Simulation summary

formula  symmetry  case  functional  remark  result
rhombohedral MoZr2HfC4  R3m  (11-20) surface plane, d_slab = 8.1 Å  N12  doubtful: it includes the strain energy of another functional's geometry  surface energy 3.2 J/m2
orthorhombic GaInSSe  Pmn21  (100) surface plane, d_slab = 7.8 Å  DFT-LDA  -  ionization energy 5.7 eV
rhombohedral Sn4ZnCo2  R-3m  -  r2SCAN meta-GGA  -  energy of formation 0.0 eV/atom
cubic AlCoRuHf  F-43m  -  DFT (PBEsol)  -  calculated band gap 0.0 eV
wolframite-type NiMoO4  P2/c  (001) surface, 7.3 Å film  HSE06 hybrid DFT  not the ground state  largest spin moment on one atom 1.703 μB
rhombohedral Mo2BaK2O8  R-3m  neutral vacancy on the O sublattice (2-fold site), simulation box of 26 atoms  PBE0-1/3  -  calculated gap between filled and empty levels 4.354 eV
monoclinic Zn5Au  P21/m  -  HSE12s  -  calculated band gap 0.0 eV
orthorhombic SnRu5Sc6  Immm  -  HSE06 hybrid DFT  -  density of states within about 0.4 eV of the Fermi level 0.301 states/eV per atom